DFT results

Compound  Space group  System  Theory  Calculated band-gap energy [eV]
GeSi₅  P3m1, #156  -1.2% uniaxial strain along [11-20]  B3LYP  1.47
Pb4Cu4TeSSe4  P-1  +1.2% biaxial strain in the (100) plane  HSE06  0.49
ordered Zn₀.₅Cd₀.₅H₂F₄  F222, #22  -  HSE06  7.12
CS₂  P4₂/mnm, #136  -  rev-vdW-DF2  2.73
In₈Pb₃  C2/m, #12  -  r2SCAN  0.00
Sc₂FeGa₄Ge₂  I4/mmm, #139  -  HSE06  0.00
MoBO₄  I-4, #82  on the lattice of CrBO4  r2SCAN  0.62
Ti₂Ta₃Hf₃  Immm, #71  -  SG4  0.00